Calculated properties

CuZn$_{7}$Al$_{7}$GeP$_{8}$S$_{8}$ (#160) was studied in r²SCANh, where its calculated bandgap energy equals 1.46 eV.

Within HSE06, MgF2 (I41/amd) is found to have a calculated bandgap energy of 9.52 eV. Measurements on MgF2 (P42/mnm) find an optical gap of 11.8 eV (single crystal).

BaLuAgTe$_{3}$ (#63) was studied in HSE06, where its calculated bandgap energy equals 1.34 eV.

Rb$_{2}$CaMgH$_{6}$ (#123) was studied in r2SCAN, where its calculated bandgap energy equals 3.40 eV.

Bi3Li2RbSe6 (No. 12) was studied in HSE06, where its calculated bandgap energy equals 1.69 eV.

CsTa3O6 (R-3) was studied in HSE06, where its calculated bandgap energy equals 1.03 eV.

C14 W$_{2}$Co$_{3}$Si was studied in r2SCAN, where its calculated bandgap energy equals 0.00 eV.

NbO(AsO$_{4}$) (#85) was studied in HSE06, where its calculated bandgap energy equals 4.80 eV.

Within r²SCAN+U+rVV10, V$_{2}$OF$_{8}$ (#2) is found to have a calculated bandgap energy of 2.88 eV.

Within PBEsol, Ti$_{5}$B$_{6}$ (#65) is found to have a calculated bandgap energy of 0.00 eV.

KU$_{2}$Pt$_{4}$ (#71) was studied in r2SCAN, where its calculated bandgap energy equals 0.00 eV.

Within HSE06, Pb$_{18}$PtZr$_{5}$Ti$_{12}$O$_{54}$ (#6) is found to have a calculated bandgap energy of 3.38 eV.

Ag$_{2}$Te$_{3}$O$_{8}$ (#2) was studied in r2SCAN, where its calculated bandgap energy equals 1.81 eV.

NiPd$_{4}$ (#139) was studied in r2SCAN, where its calculated bandgap energy equals 0.00 eV.

Within HSE06, Co$_{3}$(PO$_{4}$)$_{2}$ (#64) is found to have a calculated bandgap energy of 3.96 eV.

Within r2SCAN, Sn$_{9}$As$_{6}$OS$_{2}$ (#157) is found to have a calculated bandgap energy of 0.00 eV.